Calculations on an intermediate of the gas-phase ligand exchange Zr(N(CH3)2)4 + AlH3 → ZrH(N(CH3)2)3 + AlH2(N(CH3)2) (singlet, with both the old and the new bonds) with ωB97X-D3(BJ) yield a r(Al–N) for the bond made in the reaction of 1.92 Å and a Mayer bond order of the Al–N bond formed in the reaction of 0.64.